wolframite InTaO4 (space group No. 13) | an independent-particle absorption spectrum (r2SCAN, shifted to HSE06's gap) | calculated offset of the absorption edge above Eg: 0.21 eV | Δn(589 nm): 0.068 | refractive index n (λ = 589 nm): 2.10
zavaritskite (BiOF) (space group P4/nmm) | an independent-particle absorption spectrum (r2SCAN, shifted to HSE06's gap) | calculated offset of the absorption edge above Eg: 0.65 eV | Δn(589 nm): 0.102 | refractive index n (λ = 589 nm): 2.18; vs experiment: refractive index = 2.213 (zavaritskite, at 589 nm)
alpha-Bi2O2(SeO3) | an independent-particle absorption spectrum (r2SCAN, shifted to HSE06's gap) | calculated offset of the absorption edge above Eg: 0.26 eV | Δn(589 nm): 0.077 | refractive index n (λ = 589 nm): 2.18
cubic Sc2O3 (space group Ia-3), gap: HSE06, wavelength: 589, thickness: 500 | an independent-particle absorption spectrum (r2SCAN, shifted to HSE06's gap) | calculated offset of the absorption edge above Eg: 0.56 eV | refractive index n (λ = 589 nm): 2.01 | Δn(589 nm): 0.000; vs experiment: refractive index = 1.9943 (cubic, at 589 nm)
cubic Cu3 Fe4 Nd1 O12 (space group No. 204), gap: HSE06, wavelength: 589, thickness: 50 | an independent-particle absorption spectrum (r2SCAN+U, shifted to HSE06's gap) (remark: 4f levels left out) | calculated offset of the absorption edge above Eg: 0.01 eV | refractive index n (λ = 589 nm): 4.15 | Δn(589 nm): 0.000
monoclinic Al1 B2 Bi1 O6 (space group No. 5), gap: HSE06, wavelength: 589, thickness: 500 | an independent-particle absorption spectrum (r2SCAN, shifted to HSE06's gap) | calculated offset of the absorption edge above Eg: 0.30 eV | refractive index n (λ = 589 nm): 1.71 | Δn(589 nm): 0.103
wurtzite-stannite Cu2ZnGeS4 (space group Pmn21) | an independent-particle absorption spectrum (r2SCAN, shifted to HSE06's gap) | calculated offset of the absorption edge above Eg: 0.17 eV | Δn(589 nm): 0.276 | refractive index n (λ = 589 nm): 2.95; vs experiment: Cu2ZnGeS4 (phase not stated): refractive index = 2.65 (at 886 nm, at photon energy 1.4 eV)